{"formula": "Mn2Ge", "sg": "#194", "case": "Ga on the Mn site (11-fold site), 1 in 24", "xc": "r2SCAN+rVV10", "DOS near EF (about ±0.4 eV) [states/eV per atom]": 0.553, "spin polarisation near the Fermi level [%]": -27.74, "net spin magnetisation per cell [μ_B]": 74.51, "largest local magnetic moment (spin contribution) [μ_B]": 3.572}
{"formula": "Mg5Zn4Al4", "sg": "I4/m", "xc": "r2SCAN meta-GGA", "atomic volume [Å³ per atom]": 18.1}
{"formula": "Al4ZnGeN6", "sg": "#8", "case": "neutral vacant Al site (site 1 of 2), 36-atom cell", "xc": "r2SCAN+rVV10", "net spin magnetisation per cell [μ_B]": 3, "largest local magnetic moment (spin contribution) [μ_B]": 0.616}
{"formula": "ZrPd3Ge2", "sg": "Pmc21", "case": "Al substituting for Ge (next to 8 Pd and 1 Zr), 1 in 8", "xc": "GGA-PBEsol", "DOS near EF (about ±0.4 eV) [states/eV per atom]": 0.568}
{"formula": "ZnSiO3 (zinc metasilicate)", "sg": "#62", "case": "neutral vacant Si site, 40-atom cell, from the pure elements", "xc": "WC", "remark": "doubtful: it includes the strain energy of another functional's geometry", "ΔEf [eV]": 12.76}
{"formula": "BaZn2Bi2", "sg": "I4/mmm", "case": "neutral Bi vacancy, 25-atom cell", "xc": "r2SCAN+SOC", "DOS near EF (about ±0.4 eV) [states/eV per atom]": 0.266}
{"formula": "Sn4Pd", "sg": "#68", "xc": "GGA-PBEsol", "DOS near EF (about ±0.4 eV) [states/eV per atom]": 0.385}
{"formula": "high-pressure orthorhombic iron tetraphosphide", "case": "(110) facet, 8.9 Å film", "xc": "HISS", "calculated E_gap [eV]": 2.29, "experiment": "bulk FeP4 (monoclinic, P21/c): band gap 0.32 eV (300 K, thermal gap, twice the resistivity activation energy, resistivity vs temperature)"}
{"formula": "Ca2BN2F", "sg": "Pnma", "case": "(001) surface, 5.0 Å film", "xc": "r2SCAN meta-GGA", "average nearest-neighbour interatomic distance [angstrom]": 1.776, "slab thickness between the outermost nuclei [angstrom]": 7.005, "minimum atomic pair distance r_min [angstrom]": 1.336}
{"formula": "β-tungsten diphosphide", "case": "(100) facet, 7.9 Å film", "xc": "r2SCAN meta-GGA", "work function [eV]": 4.74}
{"formula": "Al5CuRu4", "case": "(110) thin film, about 9 Å thick ({310} on the underlying cubic axes)", "xc": "HSE06 hybrid DFT", "calculated E_gap [eV]": 0.00}
{"formula": "In2Ti6N", "sg": "#164", "case": "neutral O in an interstitial position, 27-atom cell", "xc": "AM05", "DOS near EF (about ±0.4 eV) [states/eV per atom]": 1.058}